Computed values

compound; space group; functional; remark; result
Ag2BaCl8; I422; MS0; doubtful; directionally averaged hole effective mass (harmonic mean) 2.985 m_e
PtPdBr6; R-3; PET-OMat-S (machine-learned potential); without LO-TO splitting; highest Γ-point phonon frequency 190 1/cm
Nb4WMo; P-3m1; r²SCAN; -; "mass density 10.54 g/cm3; nearest-neighbor distance averaged over all atoms 2.795 Å; a-axis length 4.563 Å; unit cell dimension c 5.690 Å; mean W-site bond distance (CN = 8) 2.807 Å"
Nb2MoAl9; Fmmm; BEEF-vdW; -; volume 15.7 Å^3/atom
CaMg2Se3; P-3m1; GGA-PBEsol; without LO-TO splitting; highest Γ-point phonon frequency 308 1/cm
Pt3SnS8; C2/m; rVV10; -; calculated band-gap energy 0.48 eV
Ru3HfB; Pm-3m; GGA-PBEsol; -; near-Fermi-level density of states (DOS, window half-width ≈ 0.2 eV) 0.572 states/eV per atom
SnPb2S3; Immm; HSE; -; calculated direct band gap 0.377 eV